First-principles data

crystal, case, method, remark, result
amorphous In-Ga oxide (In:Ga = 1:5), "Ga atom (bonded to 5 O; to 4 O without the defect; 3.16 Å from the defect) at an O vacancy with two H 4.0 and 5.8 Å away (charge +2; as one H on metal and a hydroxyl; the missing O was bonded to 3 Ga; the metals nearest to the vacant site are Ga at 2.1 Å, Ga at 2.2 Å, Ga at 2.6 Å, Ga at 2.8 Å and Ga at 3.0 Å)", HSE06 on r2SCAN geometries, such values missed their lab check; a learned potential made the glass; includes a lasting rearrangement of the glass, quadrupole coupling C_Q of ⁷¹Ga -22.3 MHz
Ga₂O₃ in the amorphous phase, "Ga atom (bonded to 5 O at 1.89 to 1.99 Å), pristine, quenched model 7", DFT-r2SCAN, such values missed their lab check; a learned potential made the glass, quadrupole coupling C_Q of ⁷¹Ga 19.9 MHz; field-gradient asymmetry η 0.30